DFT results

PET-OMAD-S (machine-learned potential) predicts that Li2PbO3 in C2/c has an average lattice thermal conductivity at room temperature of 4.800 W m-1 K-1 and an average lattice thermal conductivity of the isotopically pure crystal at room temperature of 4.816 W m-1 K-1.